MACE-MPA-0 (machine-learned potential) predicts that LiBeP (No. 194) has a lowest zone-center optical phonon frequency (negative if imaginary) of 106.3 1/cm. PET-OMat-S (machine-learned potential) predicts that Fe$_6$GaIn (No. 123) has an E$_{form}$ of 0.03 eV atom⁻¹.